DFT results

(100)-oriented ordered InP0.4Sb0.6 surface in No. 44, 6.6 Å thin film by GGA-PBEsol => electron affinity 4.55 eV